Computed values

Crystal & Space group & System & Functional & Work function Φ [eV] & experiment \\
\hline
PtAu3 & P-6m2 & (11-20) surface, 8.4 Å film & r2SCAN+SOC & 5.1 & - \\
Ag1 Al2 Si1 Sr1 & Imm2, No. 44 & (0 1 0) surface plane, 6.6 Å film & DFT (r2SCAN) & 3.7 & - \\
La1 Rh1 Sn3 & I4mm, No. 107 & (1 0 0) surface plane, 9.5 Å film & HISS+SOC & 4.3 & - \\
A15 W & - & (3 1 1) surface plane, 4.4 Å film & r2SCAN+SOC & 4.3 & W (Im-3m): work function = 4.55 eV ((311) face, 300 K, thermionic electron beam method) \\
Hf3 In3 Zr1 & P6$_3$/m, No. 176 & (0001) surface plane, 5.0 Å film & HISS & 4.0 & - \\
C4 Mo1 Ti3 & R$\bar{3}$m, No. 166 & (11$\bar{2}$0) surface plane, 6.1 Å film & DFT (r2SCAN) & 3.8 & - \\
Rh1 Ti2 & Cmcm, No. 63 & (0 0 1) surface plane, 8.7 Å film & hybrid DFT (HSE06) & 4.4 & - \\
La2 Sb1 & P4/nmm, No. 129 & (0 0 1) surface plane, 9.0 Å film & v2-sregTM & 2.2 & - \\
AgCu2GaS4 & Pmn21 & (110) surface, 9.7 Å film & DFT (r2SCAN) & 5.9 & - \\
As1 C2 Ge1 Zr4 & - & (11$\bar{2}$0)-oriented film, about 8 Å thick, with Hf for the outermost Zr & hybrid DFT (HSE06) & 3.7 & - \\
Ba & - & (0001)-oriented film, about 14 Å thick, with Sr for the outermost Ba & MS-PBEl & 2.4 & - \\
In6 Pt1 Sr2 & P$\bar{3}$m1, No. 164 & (10$\bar{1}$0) surface plane, 17.1 Å film & hybrid DFT (HSE06) & 3.1 & - \\